| compound | symmetry | system | functional | remark | result |
|---|---|---|---|---|---|
| BaSr2Ti3O9 | P-3m1 | uniaxially strained by +1.6% along [11-20] | r2SCAN meta-GGA | doubtful: the result may have an error that comes from the set-up or the analysis | m_e* 0.62 mₑ |
| Ca2YSbO6 | Fm-3m | - | DFT (PBEsol) | without LO-TO splitting | highest phonon wavenumber at q = 0 (without LO–TO splitting) 846 cm⁻¹ |